formula & system & method & remark & result \\
\hline
the reaction CH3CH2OH* → CH3CH2O* + H* on Ru(0001) precovered with 1.3 cod per nm² & 1.59 nm² cell, cod: 1,5-cyclooctadiene & optB88-vdW//rev-vdW-DF2 & not checked against measurements & reaction energy (each species adsorbed separately) -0.67 eV \\
a-GeS$_{2}$ & reaction S-S + NH3 → S-NH2 + H-S of one molecule with one S-S bond, d(S–S) = 2.06 Å for a single typical bond, attacked S: 1 S, 1 Ge, leaving S: 1 S, 1 Ge, 94° to the bond & r2SCAN+rVV10 & this method missed its lab check on reaction energies; a learned potential made the glass; includes a lasting rearrangement of the glass & reaction energy (from the free gas and the empty glass, negative if favourable) 0.56 eV \\
CH$_{3}$NH$_{2}$* → CH$_{2}$NH$_{2}$* + H* on the Al-terminated NiAl(100) surface & - & RPBE//rev-vdW-DF2 & not checked against measurements & reaction energy (each species adsorbed separately) -0.41 eV \\
reaction AlCpCl2* → AlCl2* + (Cp)* on Al/Cu-terminated θ-CuAl2(101) & - & r2SCAN+rVV10//rev-vdW-DF2 & this method puts whole depositions too far uphill & reaction energy (each species adsorbed separately) 0.18 eV \\
reaction Al(N(CH3)2)Cl* → Al(N(CH3)2)* + Cl* on Al/Cu-terminated η2-CuAl(001) (axes b < c < a) & - & r2SCAN+rVV10//rev-vdW-DF2 & this method puts whole depositions too far uphill & reaction energy (each species adsorbed separately) 0.26 eV \\
TaF dissociation (TaF* → Ta* + F*) on TaSi$_{2}$(10-12), Si terminated, at an Si precoverage of 15.7 per nm² & slab area 1.53 × 10⁻¹⁴ cm² per cell & r2SCAN+rVV10//rev-vdW-DF2 & this method puts whole depositions too far uphill; the surface itself rearranges; the layer rearranges into a lower form than its reference; an adsorbed state may be short-lived; the layer has a lower arrangement that the search missed; the layer is metastable & reaction energy (each species adsorbed separately) 0.58 eV \\
Si(100)-(2×1), with one F on each dimer atom & etch step (*Si)2CF2 + F(g) → (*Si)CF3 + *Si• (F• breaking the C-Si back bond, from the C side; once the site has reacted with 1 F2; C in place of the reacting Si atom), 1.18 nm² cell & rev-vdW-DF2//r2SCAN+rVV10 & not checked against measurements; its electronic state is in doubt & reaction energy (from the separated reactants to the product) -2.84 eV \\
MgF$_{2}$(110) & ligand transfer F* + BCl3 → Cl* + BFCl2, which hands Cl to a top Mg atom (originally bonded to 5 F; already with 1 Cl in place of as many F), periodic surface cell, 1.58 nm² in area & ωB97M-V//r2SCAN+rVV10 & not checked against measurements; a state may be metastable & reaction energy (from the separated reactants to the separated products, in the surface's lowest form found) -0.39 eV \\
a-ZrO$_{2}$ & reaction Zr-O + HBr → Zr-Br + H-O of one molecule with one Zr-O bond, site selected for a low-lying product state, Zr–O distance 2.01 Å, first shell of 7 O for the attacked Zr and 2 Zr for the leaving O, Zr–O–Zr = 146° & r2SCAN+rVV10 & this method missed its lab check on reaction energies; a learned potential made the glass; other bonds change too; the search is unsure in glasses with a metal; the molecule falls apart with no barrier; the attacked bond doesn't fully break & reaction energy (from the free gas and the empty glass, negative if favourable) -0.49 eV \\
amorphous Si3N4 with 4.3 NH2 and 4.3 NH per nm² & etch step (*N)3Si(NH2) + HF(g) → (*N)2SiF(NH2) + *NH (HF breaking the Si-N back bond, with a neighbouring group of the surface as the proton's relay), at the Si that starts bonded to N at 1.72, N at 1.75, N at 1.77 and N at 1.77 Å, whose 1.77 Å bond breaks, 1.16 nm² cell & r2SCAN+rVV10 & not checked against measurements; its edge-sharing tetrahedra may be unusually reactive; one patch of a glass that a learned potential made; one site of one small amorphous model; the surface is metastable, as it has a lower form & reaction energy (from the separated reactants to the product) -1.22 eV \\
the reaction CH3CCH* → CH2CCH* + H* on Al/Ru-terminated RuAl(110) & - & optB88-vdW//rev-vdW-DF2 & not checked against measurements & reaction energy (each species adsorbed separately) 0.38 eV \\
RhCl$_{2}$* → RhCl* + Cl* on Al/Rh-terminated RhAl(110) with 7.9 preadsorbed CH per nm² & slab area 1.01 × 10⁻¹⁴ cm² per cell & RPBE//rev-vdW-DF2 & this method puts whole depositions too far uphill; the surface itself rearranges; the search may have missed a lower arrangement of the layer & reaction energy (each species adsorbed separately) 0.14 eV \\
(2×1)-reconstructed Si$_{0.5}$Ge$_{0.5}$(100) surface with each dimer atom terminated by one chlorine atom & etch step (*Ge)2SiCl2 → the surface without it + SiCl2(g) (SiCl2 leaving; once the site has reacted with 1 HCl), at the Si that starts bonded to Cl at 2.05, Cl at 2.07, Ge at 2.40 and Ge at 2.41 Å, whose 2.41 Å bond breaks, whose 2.40 Å bond breaks, 1.22 nm² cell & r2SCAN+rVV10 & this method missed its lab check on desorption; includes the strain of a crowded layer; one random arrangement of the alloy & reaction energy (to the separated products) 2.52 eV; desorption energy of the gaseous product 0.76 eV \\
Co(CO)$_{2}$(NO)* fragmentation step giving Co(CO)(NO)* + CO* on an Co(0001) slab & - & rev-vdW-DF2 & this method puts whole depositions too far uphill; a ligand is bound by another atom than usual & reaction energy (each species adsorbed separately) -0.23 eV \\
hydroxylated α-Al$_{2}$O$_{3}$(0001) slab carrying 15.3 bridging OH groups per square nanometre & reaction O-H* + O-Al(NMe2)2* → (O)2Al(NMe2)* + HNMe2 (later ligand exchange; following O-H* + Al(NMe2)3 → O-Al(NMe2)2* + HNMe2; the grafted Al is bonded to one O and one OH of the surface), simulation box cross-sectional area: 1.37 nm2 & RPBE//r2SCAN+rVV10 & not checked against measurements & reaction energy (to the separated products) -0.53 eV; reaction energy (to the separated products, at the best site found) -1.15 eV; reaction energy (to the adsorbed products, before desorption) -0.17 eV; desorption energy of the gaseous product -0.36 eV \\
the reaction SiHF3* → SiHF2* + F* on Si-terminated ZrSi2(021) (axes c < a < b) & - & r2SCAN+rVV10//rev-vdW-DF2 & not checked against measurements & reaction energy (each species adsorbed separately) -0.83 eV \\
the reaction AlH(CH3)2* → Al(CH3)2* + H* on Al/Sc-terminated Al3Sc(111) precovered with 3.0 (Cp) per nm² & 2.03 nm² cell & r2SCAN+rVV10//rev-vdW-DF2 & this method puts whole depositions too far uphill; the surface itself rearranges; may include a further rebuilding of the surface & reaction energy (each species adsorbed separately) -0.32 eV \\
α-cristobalite SiO2(101) with 4.9 single silanols per nm² & reaction Ge-O-H* + ZnEt2 → Ge-O-ZnEt* + C2H6 (next cycle's ligand exchange; following O-H* + GeCl4 → O-GeCl3* + HCl and then O-GeCl3* + H2O → O-GeCl2(OH)* + HCl and then O-GeCl2(OH)* + H2O → O-GeCl(OH)2* + HCl and then O-GeCl(OH)2* + H2O → O-Ge(OH)3* + HCl; the grafted Ge is bonded to one O of the surface), 1.63 nm² cell & HSE06-D3(BJ)//r2SCAN+rVV10 with a ωB97M-V cluster correction & not checked against measurements; other bonds change too & reaction energy (from the separated reactants to the separated products) -1.55 eV; reaction energy (from the separated reactants to the adsorbed products, before desorption) -1.87 eV; desorption energy of the gaseous product 0.32 eV \\
loss of one H atom from adsorbed CH$_{3}$C(CH$_{2}$)O to the Pt(111) surface, leaving CH$_{3}$C(CH)O* and H* & - & RPBE//rev-vdW-DF2 & not checked against measurements & reaction energy (each species adsorbed separately) -0.02 eV \\
reaction HfH(cyclo[CCHCHCHCH])Cp(NH)Cl* → HfHCp(NH)Cl* + cyclo[CCHCHCHCH]* on Hf/N-terminated HfN(100) & - & r2SCAN+rVV10//rev-vdW-DF2 & this method puts whole depositions too far uphill & reaction energy (each species adsorbed separately) 0.54 eV \\
the reaction Si3H8* → SiH3SiH2SiH2* + H* on Si-terminated tetragonal WSi2(112) precovered with 9.6 Si per nm² & 1.24 nm² cell & rev-vdW-DF2 & not checked against measurements; the surface itself rearranges & reaction energy (each species adsorbed separately) -0.87 eV \\
breakup of surface-bound CH$_{3}$OH into adsorbed CH$_{3}$ and OH fragments on the (111) face of rhodium already carrying 3.0 PF$_{3}$ per square nanometer & slab area 1.01 × 10⁻¹⁴ cm² per cell & rev-vdW-DF2 & not checked against measurements & reaction energy (each species adsorbed separately) -0.07 eV \\
the reaction H2O* + F* → HF* + OH* on Ir(211) precovered with 12.8 F per nm² & 1.09 nm² cell & RPBE//rev-vdW-DF2 & not checked against measurements; the layer rearranges into a higher form than its reference, and a lower one may exist; an adsorbed state may be short-lived & reaction energy (each species adsorbed separately) 1.43 eV \\
hydroxylated hexagonal La$_{2}$O$_{3}$(0001) surface with 10.0 OH/nm² & reaction OH* + H2S → SH* + H2O (surface group's replacement), slab model with a 1.20 nm² lateral cell & r2SCAN+rVV10 & not checked against measurements; the product isn't quite the equation's & reaction energy (from the separated reactants to the separated products) -0.29 eV; reaction energy (from the separated reactants to the adsorbed products, before desorption) -0.72 eV; desorption energy of the gaseous product 0.43 eV \\